Calculated properties

r2SCAN with HSE06 band edges run on Cu2O (space group Pn-3m), Si on Cu's site (remark: a further charge may be stable) finished: highest stable charge state = 1 e, minimum stable charge state = 0.00 e
CCSD(T)//PBE0-D3(BJ) run on gas-phase reaction HfCl3(NHMe) → HfCl3 + NHMe (remark: not checked against measurements) finished: bond strength as the dissociation enthalpy at T = 298 K = 425.9 kJ/mol